Relaxed structures from a DFT study of ScCp2Cl adsorbed on Al/Sc-terminated Al3Sc(111) precovered with 10.3 Sc per nm²

They can include metastable forms and reference structures, such as a clean host or a free molecule. Learned potentials proposed many of the starting structures, and made any amorphous part.

A slab (Al84C10ClH10Sc50, net moment 0.3 μB), relaxed in rev-vdW-DF2 with the first 56 atoms held:
155
Lattice="15.3199 0 0 -7.66 13.2674 0 0 0 27.5" pbc="T T F"
Sc 0 0 6
Al 7.66 0 6
Al 2.736 0.948 6
Al 10.396 0.948 6
Sc 5.471 1.895 6
Al 13.131 1.895 6
Al 0.547 2.843 6
Al 8.207 2.843 6
Al 3.283 3.791 6
Sc 10.943 3.791 6
Al -1.641 4.738 6
Al 6.019 4.738 6
Sc 1.094 5.686 6
Al 8.754 5.686 6
Al -3.83 6.634 6
Al 3.83 6.634 6
Al -1.094 7.581 6
Sc 6.566 7.581 6
Al 1.641 8.529 6
Al 9.301 8.529 6
Sc -3.283 9.477 6
Al 4.377 9.477 6
Al -0.547 10.424 6
Al 7.113 10.424 6
Al -5.471 11.372 6
Sc 2.189 11.372 6
Al -2.736 12.32 6
Al 4.924 12.32 6
Al 6.019 0.316 8.364
Al 13.678 0.316 8.364
Al 1.094 1.264 8.364
Sc 8.754 1.264 8.364
Al 3.83 2.211 8.364
Al 11.49 2.211 8.364
Sc -1.094 3.159 8.364
Al 6.566 3.159 8.364
Al 1.641 4.107 8.364
Al 9.301 4.107 8.364
Sc 4.377 5.054 8.364
Al 12.037 5.054 8.364
Al -0.547 6.002 8.364
Al 7.113 6.002 8.364
Al 2.189 6.95 8.364
Sc 9.848 6.95 8.364
Al -2.736 7.897 8.364
Al 4.924 7.897 8.364
Sc 0 8.845 8.364
Al 7.66 8.845 8.364
Al -4.924 9.793 8.364
Al 2.736 9.793 8.364
Al -2.189 10.74 8.364
Sc 5.471 10.74 8.364
Al 0.547 11.688 8.364
Al 8.207 11.688 8.364
Sc -4.377 12.636 8.364
Al 3.283 12.636 8.364
Al 4.376 0.629 10.745
Sc 12.043 0.64 10.736
Al -0.544 1.583 10.746
Al 7.12 1.579 10.745
Sc 2.192 2.521 10.744
Al 9.849 2.528 10.749
Al 4.926 3.478 10.741
Al 12.588 3.478 10.745
Al 0.005 4.422 10.744
Sc 7.661 4.428 10.746
Al 2.732 5.367 10.749
Al 10.392 5.375 10.743
Sc -2.193 6.319 10.743
Al 5.466 6.314 10.734
Al 8.217 7.269 10.749
Sc 3.286 8.212 10.746
Al -1.631 9.161 10.738
Al 6.014 9.17 10.736
Al -3.831 11.057 10.75
Sc -1.096 12.005 10.747
Al 6.564 12.004 10.745
Al -6.013 12.944 10.746
Al 0.549 7.264 10.754
Al -4.381 8.215 10.751
Al 1.104 10.117 10.763
Sc 8.755 10.106 10.756
Al 3.818 11.065 10.762
Al 1.649 12.945 10.761
Sc 6.545 7.602 13.046
Al 7.691 0.046 13.096
Al 2.752 0.903 13.11
Al 10.351 0.98 13.088
Sc 5.475 1.902 13.075
Al 13.173 1.938 13.106
Al 0.493 2.836 13.101
Al 8.229 2.792 13.097
Al 3.325 3.826 13.089
Sc 10.942 3.814 13.083
Al -1.625 4.678 13.081
Al 5.983 4.757 13.101
Sc 1.092 5.668 13.112
Al 8.763 5.742 13.123
Al 3.841 6.568 13.093
Al 11.421 6.66 13.088
Al -1.054 7.601 13.096
Al 1.577 8.526 13.092
Sc -3.243 9.478 13.072
Al 4.406 9.527 13.094
Al -0.51 10.364 13.079
Al 7.047 10.441 13.095
Al -5.43 11.389 13.141
Al -2.805 12.339 13.102
Al 4.953 12.289 13.093
Sc -7.648 13.256 13.072
Al 9.319 8.5 13.177
Sc 2.2 11.384 13.212
Sc 12.019 0.649 15.414
Sc 2.188 2.572 15.438
Sc -2.227 6.28 15.402
Sc 3.257 8.212 15.381
Sc -1.102 11.963 15.401
Sc 8.778 1.227 15.482
Sc -1.084 3.196 15.491
Sc 7.669 4.362 15.452
Sc 4.41 5.023 15.472
Sc 9.878 6.883 15.515
Sc -0.024 8.836 15.509
Sc 8.636 10.161 15.475
Sc 5.436 10.767 15.48
Sc -4.412 12.664 15.515
Sc 6.749 7.461 15.947
Sc 15.291 0.043 16.029
Sc 5.476 1.85 16.04
Sc -3.676 9.504 15.973
Sc 10.954 3.751 16.05
Sc 1.246 5.884 16.157
Sc 1.883 11.159 16.33
H -1.544 8.671 17.218
C -0.312 10.637 17.212
Cl 3.896 9.828 17.438
H -1.231 11.342 17.354
C -0.709 9.246 17.699
H 2.349 5.224 17.989
Sc 1.613 8.551 18.305
C 0.73 10.933 18.292
H 1.117 11.972 18.393
C 2.214 6.133 18.616
H 4.32 6.889 18.64
C 3.326 6.897 19.085
C -0.559 9.209 19.13
H 0.132 5.928 19.441
C 1.118 6.386 19.501
C 0.342 10.215 19.496
H -0.99 8.455 19.785
C 2.909 7.639 20.213
C 1.549 7.321 20.47
H 0.704 10.43 20.5
H 3.524 8.33 20.787
H 0.944 7.724 21.279

A slab (Al84C10ClH10Sc50), relaxed in rev-vdW-DF2 with the first 56 atoms held:
155
Lattice="15.3199 0 0 -7.66 13.2674 0 0 0 27.5" pbc="T T F"
Sc 0 0 6
Al 7.66 0 6
Al 2.736 0.948 6
Al 10.396 0.948 6
Sc 5.471 1.895 6
Al 13.131 1.895 6
Al 0.547 2.843 6
Al 8.207 2.843 6
Al 3.283 3.791 6
Sc 10.943 3.791 6
Al -1.641 4.738 6
Al 6.019 4.738 6
Sc 1.094 5.686 6
Al 8.754 5.686 6
Al -3.83 6.634 6
Al 3.83 6.634 6
Al -1.094 7.581 6
Sc 6.566 7.581 6
Al 1.641 8.529 6
Al 9.301 8.529 6
Sc -3.283 9.477 6
Al 4.377 9.477 6
Al -0.547 10.424 6
Al 7.113 10.424 6
Al -5.471 11.372 6
Sc 2.189 11.372 6
Al -2.736 12.32 6
Al 4.924 12.32 6
Al 6.019 0.316 8.364
Al 13.678 0.316 8.364
Al 1.094 1.264 8.364
Sc 8.754 1.264 8.364
Al 3.83 2.211 8.364
Al 11.49 2.211 8.364
Sc -1.094 3.159 8.364
Al 6.566 3.159 8.364
Al 1.641 4.107 8.364
Al 9.301 4.107 8.364
Sc 4.377 5.054 8.364
Al 12.037 5.054 8.364
Al -0.547 6.002 8.364
Al 7.113 6.002 8.364
Al 2.189 6.95 8.364
Sc 9.848 6.95 8.364
Al -2.736 7.897 8.364
Al 4.924 7.897 8.364
Sc 0 8.845 8.364
Al 7.66 8.845 8.364
Al -4.924 9.793 8.364
Al 2.736 9.793 8.364
Al -2.189 10.74 8.364
Sc 5.471 10.74 8.364
Al 0.547 11.688 8.364
Al 8.207 11.688 8.364
Sc -4.377 12.636 8.364
Al 3.283 12.636 8.364
Al 4.376 0.629 10.746
Sc 12.043 0.639 10.736
Al -0.544 1.583 10.746
Al 7.12 1.578 10.745
Sc 2.192 2.521 10.744
Al 9.849 2.528 10.749
Al 4.926 3.478 10.741
Al 12.588 3.478 10.744
Al 0.005 4.422 10.744
Sc 7.662 4.427 10.746
Al 2.732 5.367 10.749
Al 10.392 5.375 10.743
Sc -2.193 6.318 10.743
Al 5.466 6.314 10.734
Al 8.217 7.269 10.749
Sc 3.286 8.212 10.746
Al -1.631 9.161 10.738
Al 6.014 9.17 10.736
Al -3.831 11.057 10.75
Sc -1.096 12.005 10.747
Al 6.564 12.004 10.745
Al -6.013 12.943 10.746
Al 0.549 7.264 10.753
Al -4.381 8.215 10.751
Al 1.104 10.117 10.763
Sc 8.755 10.106 10.756
Al 3.818 11.065 10.762
Al 1.649 12.945 10.761
Sc 6.545 7.602 13.045
Al 7.691 0.046 13.097
Al 2.752 0.903 13.11
Al 10.351 0.98 13.088
Sc 5.475 1.902 13.075
Al 13.173 1.938 13.106
Al 0.493 2.836 13.101
Al 8.229 2.792 13.097
Al 3.325 3.826 13.09
Sc 10.942 3.813 13.083
Al -1.625 4.678 13.081
Al 5.984 4.757 13.1
Sc 1.092 5.668 13.112
Al 8.763 5.742 13.123
Al 3.842 6.568 13.093
Al 11.421 6.66 13.088
Al -1.054 7.601 13.095
Al 1.578 8.526 13.092
Sc -3.243 9.478 13.073
Al 4.407 9.527 13.094
Al -0.509 10.364 13.079
Al 7.047 10.441 13.094
Al -5.43 11.389 13.141
Al -2.805 12.339 13.102
Al 4.953 12.289 13.093
Sc -7.647 13.256 13.072
Al 9.319 8.499 13.176
Sc 2.2 11.384 13.213
Sc 12.02 0.648 15.414
Sc 2.189 2.571 15.438
Sc -2.226 6.279 15.402
Sc 3.258 8.211 15.381
Sc -1.102 11.962 15.402
Sc 8.778 1.226 15.482
Sc -1.084 3.196 15.491
Sc 7.669 4.362 15.452
Sc 4.412 5.023 15.472
Sc 9.878 6.883 15.515
Sc -0.023 8.835 15.508
Sc 8.636 10.158 15.475
Sc 5.437 10.766 15.48
Sc -4.412 12.663 15.515
Sc 6.75 7.459 15.949
Sc 15.291 0.042 16.029
Sc 5.476 1.849 16.04
Sc -3.675 9.502 15.974
Sc 10.954 3.75 16.05
Sc 1.249 5.882 16.158
Sc 1.883 11.157 16.331
H -1.542 8.667 17.216
C -0.311 10.634 17.212
Cl 3.896 9.826 17.439
H -1.231 11.338 17.354
C -0.708 9.242 17.698
H 2.366 5.226 17.98
Sc 1.613 8.548 18.305
C 0.729 10.93 18.293
H 1.116 11.968 18.395
C 2.222 6.132 18.61
H 4.324 6.896 18.652
C 3.327 6.899 19.09
C -0.559 9.206 19.129
H 0.135 5.914 19.419
C 1.119 6.376 19.488
C 0.341 10.211 19.496
H -0.991 8.45 19.783
C 2.899 7.633 20.218
C 1.538 7.308 20.465
H 0.702 10.425 20.501
H 3.507 8.323 20.801
H 0.926 7.705 21.271

A slab (Al84C10ClH10Sc50), relaxed in rev-vdW-DF2 with the first 56 atoms held:
155
Lattice="15.3199 0 0 -7.66 13.2674 0 0 0 27.5" pbc="T T F"
Sc 0 0 6
Al 7.66 0 6
Al 2.736 0.948 6
Al 10.396 0.948 6
Sc 5.471 1.895 6
Al 13.131 1.895 6
Al 0.547 2.843 6
Al 8.207 2.843 6
Al 3.283 3.791 6
Sc 10.943 3.791 6
Al -1.641 4.738 6
Al 6.019 4.738 6
Sc 1.094 5.686 6
Al 8.754 5.686 6
Al -3.83 6.634 6
Al 3.83 6.634 6
Al -1.094 7.581 6
Sc 6.566 7.581 6
Al 1.641 8.529 6
Al 9.301 8.529 6
Sc -3.283 9.477 6
Al 4.377 9.477 6
Al -0.547 10.424 6
Al 7.113 10.424 6
Al -5.471 11.372 6
Sc 2.189 11.372 6
Al -2.736 12.32 6
Al 4.924 12.32 6
Al 6.019 0.316 8.364
Al 13.678 0.316 8.364
Al 1.094 1.264 8.364
Sc 8.754 1.264 8.364
Al 3.83 2.211 8.364
Al 11.49 2.211 8.364
Sc -1.094 3.159 8.364
Al 6.566 3.159 8.364
Al 1.641 4.107 8.364
Al 9.301 4.107 8.364
Sc 4.377 5.054 8.364
Al 12.037 5.054 8.364
Al -0.547 6.002 8.364
Al 7.113 6.002 8.364
Al 2.189 6.95 8.364
Sc 9.848 6.95 8.364
Al -2.736 7.897 8.364
Al 4.924 7.897 8.364
Sc 0 8.845 8.364
Al 7.66 8.845 8.364
Al -4.924 9.793 8.364
Al 2.736 9.793 8.364
Al -2.189 10.74 8.364
Sc 5.471 10.74 8.364
Al 0.547 11.688 8.364
Al 8.207 11.688 8.364
Sc -4.377 12.636 8.364
Al 3.283 12.636 8.364
Sc 12.028 0.638 10.729
Al 7.113 1.578 10.743
Sc 2.196 2.541 10.735
Al 9.847 2.523 10.74
Al 4.927 3.482 10.744
Al 12.59 3.474 10.74
Al 0.004 4.417 10.745
Sc 7.664 4.415 10.741
Al 10.396 5.38 10.745
Sc -2.179 6.316 10.738
Al 8.192 7.254 10.744
Al -4.354 8.217 10.748
Sc 3.275 8.216 10.744
Al 1.082 10.103 10.745
Sc 8.763 10.1 10.725
Al 3.837 11.05 10.744
Sc -1.097 12.009 10.748
Al 1.634 12.955 10.738
Al 4.363 0.626 10.759
Al -0.538 1.564 10.789
Al 2.743 5.378 10.751
Al 5.477 6.329 10.764
Al 0.544 7.274 10.753
Al -1.653 9.167 10.775
Al 6.012 9.154 10.753
Al -3.824 11.057 10.761
Al 6.572 12.027 10.756
Al -6.041 12.969 10.769
Al 9.342 8.396 12.996
Al 7.052 10.432 12.985
Al -5.446 11.454 13.023
Al 4.881 12.253 13.043
Al 7.683 0.042 13.123
Al 2.741 0.925 13.108
Al 10.357 0.945 13.122
Sc 5.478 1.916 13.07
Al 13.162 1.979 13.084
Al 8.237 2.775 13.1
Al 0.513 2.86 13.097
Sc 10.94 3.786 13.065
Al 3.33 3.851 13.109
Al -1.628 4.7 13.083
Al 5.979 4.751 13.093
Sc 1.088 5.687 13.082
Al 8.798 5.704 13.094
Al 3.839 6.595 13.116
Al 11.469 6.625 13.105
Al -1.054 7.635 13.121
Al 1.617 8.536 13.132
Al 4.411 9.545 13.125
Al -0.541 10.373 13.11
Sc 2.155 11.369 13.054
Al -2.794 12.36 13.125
Sc 6.572 7.587 13.186
Sc -3.313 9.496 13.205
Sc 15.249 -0.001 13.37
Sc 8.788 10.009 15.189
H 6.374 12.874 15.258
Sc 12.199 0.633 15.395
Sc 2.204 2.567 15.438
Sc 7.685 4.407 15.418
Sc -2.144 6.298 15.442
Sc 8.775 1.249 15.514
Sc -1.038 3.223 15.473
Sc 4.45 5.088 15.499
Sc 9.872 6.952 15.481
Sc 3.388 8.239 15.465
Sc 0.045 8.867 15.516
Sc 5.774 10.895 15.468
Sc -1.101 11.968 15.458
Sc -4.51 12.605 15.468
Sc 5.457 1.844 16.027
Sc 10.973 3.786 16.029
Sc 1.194 5.771 16.043
Sc 2.342 11.4 15.988
Sc 6.868 7.629 16.325
Sc -3.337 9.302 16.378
Sc 0.138 0 16.625
H -5.257 10.824 16.624
C 7.696 10.971 16.851
C -6.19 11.514 16.988
H 7.883 6.435 17.962
C 7.042 11.394 18.09
C -6.067 12.063 18.341
H 5.767 8.237 18.387
Sc 8.727 9.613 18.43
H 6.014 11.152 18.367
C 7.822 7.284 18.679
Cl -4.007 9.442 18.747
H -5.156 12.469 18.776
C 6.73 8.175 18.922
C 7.972 12.046 18.956
C 8.778 7.481 19.708
H 9.731 6.963 19.786
H 7.741 12.459 19.938
C 7.029 8.915 20.096
H 6.388 9.669 20.546
C 8.287 8.482 20.584
H 8.791 8.858 21.472

A slab (Al84C10ClH10Sc50), relaxed in rev-vdW-DF2 with the first 56 atoms held:
155
Lattice="15.3199 0 0 -7.66 13.2674 0 0 0 27.5" pbc="T T F"
Sc 0 0 6
Al 7.66 0 6
Al 2.736 0.948 6
Al 10.396 0.948 6
Sc 5.471 1.895 6
Al 13.131 1.895 6
Al 0.547 2.843 6
Al 8.207 2.843 6
Al 3.283 3.791 6
Sc 10.943 3.791 6
Al -1.641 4.738 6
Al 6.019 4.738 6
Sc 1.094 5.686 6
Al 8.754 5.686 6
Al -3.83 6.634 6
Al 3.83 6.634 6
Al -1.094 7.581 6
Sc 6.566 7.581 6
Al 1.641 8.529 6
Al 9.301 8.529 6
Sc -3.283 9.477 6
Al 4.377 9.477 6
Al -0.547 10.424 6
Al 7.113 10.424 6
Al -5.471 11.372 6
Sc 2.189 11.372 6
Al -2.736 12.32 6
Al 4.924 12.32 6
Al 6.019 0.316 8.364
Al 13.678 0.316 8.364
Al 1.094 1.264 8.364
Sc 8.754 1.264 8.364
Al 3.83 2.211 8.364
Al 11.49 2.211 8.364
Sc -1.094 3.159 8.364
Al 6.566 3.159 8.364
Al 1.641 4.107 8.364
Al 9.301 4.107 8.364
Sc 4.377 5.054 8.364
Al 12.037 5.054 8.364
Al -0.547 6.002 8.364
Al 7.113 6.002 8.364
Al 2.189 6.95 8.364
Sc 9.848 6.95 8.364
Al -2.736 7.897 8.364
Al 4.924 7.897 8.364
Sc 0 8.845 8.364
Al 7.66 8.845 8.364
Al -4.924 9.793 8.364
Al 2.736 9.793 8.364
Al -2.189 10.74 8.364
Sc 5.471 10.74 8.364
Al 0.547 11.688 8.364
Al 8.207 11.688 8.364
Sc -4.377 12.636 8.364
Al 3.283 12.636 8.364
Sc 12.04 0.636 10.732
Al -0.554 1.591 10.743
Al -0.002 4.417 10.749
Sc 7.66 4.434 10.728
Al 2.744 5.364 10.745
Sc -2.181 6.322 10.741
Al 5.467 6.305 10.739
Al 8.219 7.266 10.736
Al -4.376 8.214 10.745
Sc 3.29 8.204 10.743
Al -1.637 9.158 10.746
Al 6.013 9.175 10.734
Sc 8.751 10.111 10.74
Al -3.836 11.06 10.742
Sc -1.098 12.004 10.735
Al 6.559 12 10.731
Al -6.014 12.953 10.749
Al 4.376 0.644 10.754
Al 7.106 1.588 10.759
Sc 2.185 2.529 10.75
Al 9.853 2.543 10.765
Al 4.93 3.467 10.766
Al 12.572 3.485 10.772
Al 10.401 5.362 10.771
Al 0.552 7.271 10.751
Al 1.107 10.113 10.765
Al 3.808 11.056 10.762
Al 1.644 12.944 10.76
Sc 6.562 7.594 13.024
Al 7.689 0.058 13.061
Al 2.716 0.894 13.121
Al 10.365 0.962 13.052
Al 13.168 1.947 13.101
Al 0.508 2.837 13.122
Al 8.204 2.825 13.066
Al 3.34 3.847 13.098
Al -1.605 4.693 13.101
Al 6.014 4.753 13.146
Sc 1.114 5.669 13.071
Al 8.768 5.739 13.124
Al 3.864 6.588 13.115
Al 11.447 6.664 13.082
Al -1.052 7.612 13.123
Al 1.598 8.514 13.103
Al 9.306 8.489 13.09
Sc -3.293 9.486 13.085
Al 4.423 9.514 13.098
Al -0.538 10.345 13.059
Al 7.073 10.426 13.105
Al -5.455 11.428 13.114
Al -2.807 12.33 13.059
Al 4.93 12.258 13.056
Sc 7.623 13.26 13.054
Sc 5.449 1.89 13.177
Sc 2.173 11.365 13.238
Sc 10.936 3.811 13.254
Sc -1.101 11.966 15.34
Sc 12.06 0.585 15.411
Sc 8.809 1.291 15.373
Sc 2.264 2.569 15.448
Sc -2.211 6.29 15.432
Sc 3.29 8.249 15.438
Sc -1.078 3.171 15.493
Sc 7.785 4.35 15.542
Sc 4.397 5.057 15.512
Sc 9.912 7.001 15.46
Sc 0.047 8.909 15.485
Sc 8.792 10.106 15.455
Sc 5.473 10.79 15.467
Sc -4.288 12.644 15.487
Sc 6.584 7.626 15.94
Sc 0.225 0.077 15.979
Sc 1.081 5.731 16.026
Sc -3.24 9.469 16.057
Sc 5.702 1.866 16.338
Sc 2.412 11.622 16.343
Sc 10.89 3.404 16.355
H 4.392 12.148 16.578
C 10.307 1.044 17.077
H 8.385 5.613 17.299
H 0.754 13.023 17.284
C 9.352 0.145 17.765
H 12.009 2.174 18.087
C 8.602 4.886 18.123
C 11.082 1.577 18.189
H 10.859 4.984 18.202
Sc 8.776 2.447 18.397
C 9.919 4.6 18.633
Cl 6.315 1.578 18.68
H 6.589 4.645 19.062
C 7.67 4.56 19.147
C 9.525 0.211 19.187
C 10.609 1.072 19.436
H 1.286 12.925 19.925
C 9.769 4.091 19.954
C 8.387 4.057 20.26
H 11.039 1.288 20.412
H 10.58 3.802 20.616
H 7.947 3.698 21.189
